Computed values

r2SCAN+U predicts that Cl4Cu2Mn in #65 has a mh* along c of 1.1 m0, a hole effective mass along b of 15 m0 and a hole mass along the a-axis of 43 m0.
r2SCAN predicts that As2S5Sr2 in #29 has a hole mass along the a-axis of 0.63 m0, a mh* along c of 1.1 m0 and a hole effective mass along b of 1.7 m0.
r2SCAN gives Ag4PdF7 in P1 a mh* (8° from a) of 6.5 m0, a hole mass 18° off the c-axis of 10 m0 and a mh* (11° from b*) of 25 m0.
r2SCAN+rVV10 gives ordered Cd0.5Zn0.5Se in #122 an effective mass of holes in the a–b plane of 0.71 m0 and a mh* along c of 0.70 m0.
r2SCAN+rVV10 predicts that HgGaCl4 in P-1 has an effective mass of holes at an angle of 22° to [10−1] of 1.2 m0, an effective mass of holes in the [101] direction of 2.6 m0 and a mh* (2° from b*) of 9.3 m0.
r2SCAN predicts that Ba3CdO9Tc2 in #164 has an effective mass of holes in the a–b plane of 2.5 m0 and a mh* along c of 20 m0.
r2SCAN gives Ag2F6Hf in #136 an effective mass of holes in the a–b plane of 18 m0 and a mh* along c of 6.9 m0.
r2SCAN+rVV10 gives MnSe4SiTl2 in #121 an effective mass of holes in the a–b plane of 1.9 m0 and a mh* along c of 1.5 m0.
r2SCAN+rVV10 predicts that C14H12O8S in #2 has an effective mass of holes at an angle of 18° to [1−10] of 2.9 m0 and an effective mass of holes at an angle of 9° to [110] of 7.5 m0.
r2SCAN+rVV10 predicts that BrH2Ho in #166 has an effective mass of holes in the a–b plane of 0.18 m0 and a mh* along c of 40 m0.
r2SCAN gives P2SrZn2 in #164 an effective mass of holes in the a–b plane of 0.30 m0 and a mh* along c of 0.72 m0.
r2SCAN+rVV10 predicts that C22H34Al2N2 in #2 has an effective mass of holes at an angle of 14° to [1−10] of 11 m0, an effective mass of holes at an angle of 24° to [110] of 18 m0 and a hole effective mass at 8° from the c* axis of 31 m0.
r2SCAN gives InOF in Fddd a hole effective mass along b of 0.72 m0, a hole mass along the a-axis of 0.77 m0 and a mh* along c of 4.5 m0.
r2SCAN+U gives MgFeV(P2O7)2 in P1 a mh* (19° from b*) of 32 m0.
r2SCAN gives beta-cadmium diphosphide an effective mass of holes in the a–b plane of 1.3 m0 and a mh* along c of 0.63 m0.
r2SCAN gives strontium nitride fluoride in #160 an effective mass of holes in the a–b plane of 4.0 m0.
r2SCAN+rVV10 gives C24H40N2Si2 in P-1 an effective mass of holes at an angle of 5° to [110] of 2.1 m0 and an effective mass of holes in the [1−10] direction of 16 m0.
r2SCAN+rVV10 gives AcAtO in #129 an effective mass of holes in the a–b plane of 0.69 m0 and a mh* along c of 1.9 m0.
r2SCAN gives F3O2Tc2 in #15 a mh* along c of 1.4 m0, a hole effective mass along b of 2.9 m0 and a hole effective mass along a* of 48 m0.
r2SCAN gives Na5AgCl6 in C2/m an effective mass of holes at an angle of 6° to [101] of 2.2 m0, a hole effective mass along b of 7.3 m0 and an effective mass of holes at an angle of 6° to [10−1] of 35 m0.
r2SCAN gives GaLa3OS5 in #62 a mh* along c of 0.39 m0, a hole mass along the a-axis of 1.6 m0 and a hole effective mass along b of 1.8 m0.
r2SCAN+U gives ZnPaMo2O8 in I-4 an effective mass of holes in the a–b plane of 2.8 m0 and a mh* along c of 0.70 m0.
r2SCAN+rVV10 predicts that C10H13BrO4S in #2 has a mh* (14° from b*) of 5.9 m0, a mh* (8° from a) of 7.3 m0 and a hole mass 12° off the c-axis of 26 m0.
r2SCAN gives Sc2Zr5O13 in R3 an effective mass of holes in the a–b plane of 8.0 m0 and a mh* along c of 2.8 m0.